Task: estimate the GGA-PBEsol result for a (110) surface slab of Hf<sub>2</sub>MnRh (≈9 Å thick, Mn → Fe substitution at the outermost Mn sites).
Answer: D(E) averaged from about 0.2 eV below to about 0.2 eV above E<sub>F</sub> 0.748 states/eV per atom, spin polarisation of the electronic states near the Fermi level -16.90 % and highest spin magnetic moment among all atomic sites 0.593 μ_B

Task: estimate the GGA-PBEsol result for Li on the Au site in tetragonal ZrAu (No. 123) (1 out of 16).
Answer: D(E) averaged from about 0.4 eV below to about 0.4 eV above E<sub>F</sub> 0.926 states/eV per atom

Q: What does optB88-vdW give for monoclinic TiNb<sub>2</sub>Si<sub>5</sub>Ge (No. 5) (remark: doubtful: it includes the strain energy of another functional's geometry)?
A: The formation energy is -0.37 eV atom⁻¹.

Task: estimate the GGA-PBEsol result for tetragonal Pt<sub>4</sub>Au (No. 87).
Answer: D(E) averaged from about 0.2 eV below to about 0.2 eV above E<sub>F</sub> 1.452 states/eV per atom

Q: What does LDA give for monoclinic Ga<sub>2</sub>Al<sub>2</sub>Sb<sub>3</sub>P (No. 6) (remark: doubtful: so small a gap may close between the k-points)?
A: The calculated electronic band gap is 0.08 eV.

Task: estimate the rVV10 result for Mg2SeI2 (P-3m1).
Answer: formation energy -1.32 eV atom⁻¹

Q: What does GGA-PBEsol give for monoclinic Mg<sub>2</sub>CdZnSe<sub>4</sub> (No. 8)?
A: The formation energy is -0.90 eV atom⁻¹.

Task: estimate the r²SCAN result for a (110)-oriented surface of tetragonal ScZrN<sub>2</sub> (No. 123) (11.3 Å thick film).
Answer: work function Φ 2.00 eV

Task: estimate the B1WC result for a neutral Se vacancy (site 2 of 7) in MgZn6Se7 (R3m) (42-atom cell).
Answer: calculated maximum bandgap in the neighbourhood of the Fermi energy 2.225 eV and calculated energy of the lowest unoccupied state relative to the highest occupied state 2.225 eV

Q: What does PBEsol+SOC give for Cu on the Ni site (next to 1 Pd and 6 Te) in rhombohedral CoPdNi<sub>2</sub>Te<sub>6</sub> (No. 146) (1 out of 6)?
A: The D(E) averaged from about 0.4 eV below to about 0.4 eV above E<sub>F</sub> is 0.606 states/eV per atom.

Q: What does r²SCAN give for Ti on the Nb site (3-fold site) in hexagonal niobium(III) nitride (NbN) (No. 189) (1 out of 18)?
A: The substitution energy E<sub>sub</sub> is -0.92 eV.

Task: estimate the GGA-PBEsol result for neutral antisite N on the As sublattice (next to 3 Al and 1 In) in monoclinic InAl<sub>2</sub>N<sub>2</sub>As (No. 8) (calculated in a cell of 36 atoms).
Answer: D(E) averaged from about 0.4 eV below to about 0.4 eV above E<sub>F</sub> 0.065 states/eV per atom